Simulation summary

Calculations on the reaction CH2CHC* → CHCHC* + H* on Al/Sc-terminated Al3Sc(111) with harmonic transition-state theory on r2SCAN+rVV10//rev-vdW-DF2 (remark: the same calculation in rev-vdW-DF2 missed its lab check on barriers) yield a log10 of the forward rate constant in s⁻¹ at 200 °C of 7.9, a log10 of the forward rate constant in s⁻¹ at 300 °C of 8.8, a log10 of the forward rate constant in s⁻¹ at 400 °C of 9.4 and a log₁₀(k_−1/s⁻¹), reverse step, per site with θ = 1 for each reacting adsorbate, T = 300 °C of 6.2.

With transition-state theory on r2SCAN+rVV10, we obtain for the reaction Hf(NMe2)4 → HfC8H24N4(H2)* (in which the surface's O-H bond parts, with what it took from the surface in brackets; Hf(NMe2)4 = tetrakis(dimethylamido)hafnium) at a full inhibitor layer of acetic acid (bound by AcOH + OH* → C2H3O2* + H2O; 3.4 per nm²), less one molecule per cell, on model native oxide of W: a-WO$_{3}$, 4.1 OH nm⁻² (surface cell area 1.46 nm², p = 10 Pa) (remark: not checked against measurements; one patch of a glass that a learned potential made; with estimated vibrations) a log10 of the net turnover frequency in s⁻¹ at 150 °C, neglecting competing reactions of 3.8, a log10 of the net turnover frequency in s⁻¹ at 250 °C, neglecting competing reactions of 2.3 and a log10 of the net turnover frequency in s⁻¹ at 350 °C, neglecting competing reactions of 1.1.

Calculations on the band of the bend of SiH bonded to three Si (4 modes per cell) at the reacting site before the step SiH2Cl2(g) → SiH2Cl* + Cl* (at two bonded surface atoms (bare Si and bare Si)) on H/Si(110) (H-capped everywhere but the reacting site) (1.3 nm² supercell) with GGA-PBEsol (remark: not checked against measurements; rough, from few k-points) yield an in-plane IR intensity per cell (x + y) of 1100 km/mol.

Calculations on Sb at a substitutional site (SbC) in cubic diamond (C) (charge 0, 1 unpaired e⁻, defect conc. 1E20/cm³, temp. 300 K, BTE-RTA) with r2SCAN + T-matrix and Boltzmann transport (remark: this method missed its lab check; leaves out scattering by the defect's spin or reorientation; rough, as its electronic state depends on the k-points; the force constants are rough; sensitive to a small gap between the defect's levels) yield a frequency below which phonons contribute 50% of κ$_{L}$ of 12 THz and a phonon mean free path (MFP) at which cumulative κ reaches 50% of the total of 110 nm.

With ωB97X-D3(BJ), we obtain for gaseous IrS (name: iridium monosulfide) a Hirshfeld partial charge on iridium of 0.10 e, a Hirshfeld partial charge on sulfur of -0.10 e, a Hirshfeld spin on Ir of 2.07 and a Hirshfeld spin on S of 0.93.

Calculations on an ordered monolayer of the carboxylic acid C13H23F3O2 (R-COOH → RCOO* + H*, R = 12,12,12-trifluorododecyl, H* on a surface anion) on pristine α-Al$_{2}$O$_{3}$(0001) (grafting density 3.83 molecules/nm², 3 per simulation cell) with optB88-vdW on rev-vdW-DF2 geometries (remark: not checked against measurements; includes a rearrangement of the surface; a surface atom has sunk, which raises the work function, and another form may be as low) yield a SAM formation energy per molecule vs the unfunctionalized surface and gas-phase precursor (negative if exothermic) of -3.86 eV.

Calculations on the gas-phase reaction ZrCl3(NEtMe) → ZrCl3 + NEtMe with r2SCAN-D4//PBE0-D3(BJ) (remark: not checked against measurements) yield a BDE_298 of 359.7 kJ mol⁻¹.

Calculations on the gas-phase reaction SeH(OSiMe3) → Se + SiMe3(OH) with PBE0-D3(BJ) (remark: not checked against measurements) yield a reaction enthalpy change, ΔH$_{rxn}$ (298 K) of 90.7 kJ mol⁻¹ and a ΔrS(298 K, 1 bar) of 121 J/(mol K).

Calculations on a surface Zn atom (bonded to 3 O, and to Cl of the adsorbate; 1.6 Å below the adsorbate-free surface's top heavy atom) beside intact adsorbed TaCl5 on pristine am-InGaZnO$_{4}$ surface (coverage 0.86 × 10¹⁴ cm⁻²) with r2SCAN on r2SCAN+rVV10 geometries (remark: one small patch, and a learned potential made the glass; partly dissociated, with a bond stretched by over 18%; a bond of the surface opens) yield a Bader charge on Zn in the ground state of 1.28 e and an atoms-in-molecules (AIM) charge on Zn with the core vacancy present and its charge counted of 1.86 e.

With PBE0-D3(BJ), we obtain for the gas-phase reaction InCl2(NMe2) → InCl2 + NMe2 a r(In-N), leaving ligand, reactant geometry of 1.985 Å, a cumulative Wiberg-Mayer bond order of the leaving ligand to the remaining fragment of 0.94, a relaxed bond stiffness (inverse compliance) of the bond being cleaved of 335 N/m, an atoms-in-molecules (AIM) charge on the leaving ligand in the reactant of -0.46 e and a bond snapping energy (electronic, unrelaxed fragments) of 229 kJ mol⁻¹.

With HSE06 on r2SCAN geometries, we obtain for a Ga atom (bonded to 4 O; 2.58 Å from the defect) at interstitial H (charge -1; as H on metal; nearest metals In at 1.8 Å, In at 2.2 Å, Ga at 2.6 Å, In at 2.8 Å and In at 3.4 Å) in amorphous 3:1:1 indium-gallium-zinc oxide (remark: such values missed their lab check; a learned potential made the glass; usually not the lowest form at this charge; includes a lasting rearrangement of the glass) a gallium-71 quadrupolar coupling C_Q of 16.0 MHz.

Calculations on an In atom (bonded to 5 O at 2.08 to 2.17 Å) in amorphous In-Ga-Zn oxide (In:Ga:Zn = 5:1:6) (defect-free, quenched sample 4) with r²SCAN (remark: such values missed their lab check, which had only other elements; a learned potential made the glass) yield a ¹¹⁵In C_Q of 116 MHz and an asymmetry parameter η of the electric field gradient tensor of 0.66.

Calculations on the hydrolysis of the Ge–H bond in the germanium cluster model GeH(GeH$_{3}$)$_{2}$–H in aqueous solution (no further explicit waters, etchant at 1 mol/L, direct path with no adduct) with r2SCAN-D4/SMD//B3LYP-D4 (remark: this method missed its lab check; ωB97M-V's barriers for Ge and SiGe are far above those from measured etch rates) yield a Gibbs energy of activation at 25 °C taken as the largest increase from the reactants or any preceding minimum of 201.3 kJ mol⁻¹ and a log₁₀(k$_{TST}$/s⁻¹) per bond (pure H₂O, 25 °C) of -22.5.

Calculations on the vacancy–Cl complex (VSi–ClC) in 4H-SiC (4H polytype, charge +2, spin 3/2, on the hexagonal site of Si and the quasi-cubic site of C, about Cs symmetry, nucleus: Cl with 3 Si at 2.29 to 2.34 Å, part of the defect, 3.04 Å from the atom with the most spin) with HSE (remark: a state with opposed spins is lower; the ground state is unsure) yield a ³⁵Cl NQCC of 12.3 MHz, a η$_{Q}$ of 0.12, a local spin population from Voronoi analysis of 0.063 electrons, a l = 0 projected spin population in the atom's PAW sphere of 0.006 electrons, an integrated p spin density inside the atomic PAW sphere of 0.027 electrons and a N$_{d}$↑ − N$_{d}$↓ in the atom's PAW sphere of 0.005 electrons.

With vdW-DF2, we obtain for Zn(C2H5)2 adsorbate on the bare Rh(111) surface (coverage 1.01 per nm², reacted: split into ZnC2H5 (on Rh) and C2H5 (on Rh), 1 Zn-C bond opened) a length of the shortest adsorbate-to-surface C-Rh bond of 2.15 Å.

With r2SCAN on r2SCAN+rVV10 geometries, we obtain for a slab model of the antipolar orthorhombic Pbca Hf$_{0.5}$Zr$_{0.5}$O$_{2}$ (100) surface (free-standing, 4 cation layers) (orientation given in the axes of a 10.0 × 5.2 × 5.1 Å cell, Hf planes alternating with Zr planes, both faces clean) (remark: not checked against measurements) a surface formation energy (mean of both faces) of 1.98 J/m², an E$_{rel}$ (reference: bulk monoclinic P21/c) of 859.8 meV per cation, a ΔE$_{bulk}$ of the parent phase relative to the m-phase (P21/c) of 40.9 meV per cation and a magnitude of the vacuum potential step across the slab of 0.00 eV.